| crystal | symmetry | method | result |
|---|---|---|---|
| CaMgTe2 | R-3m | GGA-PBEsol | elastic constant C13 29.74 GPa; elastic constant C33 77.27 GPa; elastic constant C44 29.97 GPa; Poisson's ratio (Voigt–Reuss–Hill average) 0.254; speed of sound (longitudinal, polycrystalline) 4.159 km/s; transverse sound velocity vt of the polycrystalline aggregate 2.390 km/s |
| CaMgAu2 | P4/mmm | GGA-PBEsol | elastic constant C13 56.93 GPa; elastic constant C33 115.8 GPa; elastic constant C44 33.74 GPa; Poisson's ratio (Voigt–Reuss–Hill average) 0.327; speed of sound (longitudinal, polycrystalline) 3.375 km/s; transverse sound velocity vt of the polycrystalline aggregate 1.712 km/s |
| Lu2AsTe | R3m | GGA-PBEsol | elastic constant C13 51.01 GPa; elastic constant C33 147.1 GPa; elastic constant C44 63.42 GPa; polarization-averaged intraband plasma energy 3.187 eV; intraband plasma energy for polarisation parallel to the basal plane 3.742 eV; unscreened plasma frequency along c 1.570 eV |
| CoCuAl | P4/nmm | GGA-PBEsol | elastic constant C13 142.1 GPa; elastic constant C33 212.9 GPa; elastic constant C44 131.9 GPa; largest atomic spin magnetic moment 1.306 μ_B; Poisson's ratio (Voigt–Reuss–Hill average) 0.312 |
| Hf2Sn2PtS10 | P-3m1 | rVV10 | elastic constant C13 14.94 GPa; elastic constant C33 37.65 GPa; elastic constant C44 10.87 GPa; Poisson's ratio (Voigt–Reuss–Hill average) 0.246 |
| Ti2IrN | R-3m | GGA-PBEsol | elastic constant C13 157.3 GPa; elastic constant C33 516.8 GPa; elastic constant C44 80.57 GPa; polarization-averaged intraband plasma energy 5.229 eV; intraband plasma energy for polarisation parallel to the basal plane 5.978 eV; direction-averaged resistivity scaling figure of merit (ρ0λ) 7.999 10⁻¹⁶ Ω m² |
| BaRhCoSb2 | I-4m2 | GGA-PBEsol | elastic constant C13 53.70 GPa; elastic constant C33 66.77 GPa; elastic constant C44 34.86 GPa; largest atomic spin magnetic moment 1.143 μ_B; Poisson's ratio (Voigt–Reuss–Hill average) 0.308; speed of sound (longitudinal, polycrystalline) 3.653 km/s |
| Sr2HfS4 | I4/mmm | optPBE-vdW | elastic constant C13 34.41 GPa; elastic constant C33 117.7 GPa; elastic constant C44 24.01 GPa; Poisson's ratio (Voigt–Reuss–Hill average) 0.287; speed of sound (longitudinal, polycrystalline) 4.882 km/s; transverse sound velocity vt of the polycrystalline aggregate 2.669 km/s |